Calculated properties

Crystal, Space group, System, Method, Result
YPt3 intermetallic, #221, on the lattice of YSn3, r²SCAN, mean distance to the nearest neighbour 3.322 Å; mean distance from the Pt site to its 12 nearest neighbours 3.322 Å
TiSb3P, #6, "+3% uniaxial strain along [010], other dimensions held", r²SCAN, mean distance to the nearest neighbour 2.677 Å; shortest distance from P to its first shell of neighbours 2.455 Å; longest distance from P to its first shell of neighbours 2.833 Å